formula, space group, functional, density of states N(E) averaged over approximately EF ± 0.4 eV [states/eV per atom]
MoV5, "P-3m1, #164", DFT-HSE06, 0.961